Calculated properties

We ran r2SCAN+D3(BJ) on pyrite-type MgSe2 and found that its mean atomic volume is 22.0 Å³ per atom.